| crystal | functional | remark | result |
|---|---|---|---|
| MgEr/InGaP2(001) stack | r2SCAN | - | interface energy -2.00 J/m² |
| monoclinic TaAs2(10-1)/orthorhombic Ag2SiO3(001) | r²SCAN+rVV10 | this method failed a lab check: work of separation | work of separation 1.77 J/m² |
| film of CsCl-type HoRh(111) on hexagonal WS2(0001) | r²SCAN+rVV10 with HSE06 band edges | this method failed a lab check: a barrier's change between two metals on one substrate; 4f levels left out | electron barrier 0.49 eV; hole barrier 1.02 eV |
| crystalline Ti3YN4 in contact with Al2O3, interfacial oxygen 4.5 nm⁻² | r²SCAN with HSE06 band edges | a learned potential made the glass; doubtful | hole barrier 3.473 eV |